{"compound": "rock-salt SnSe(0 0 1) surface", "system": "15.0 Å film", "method": "HSE06 hybrid DFT", "calculated minimum direct band gap [eV]": 0.369, "measured": "bulk SnSe (Pnma): smallest direct gap = 1.3 eV"}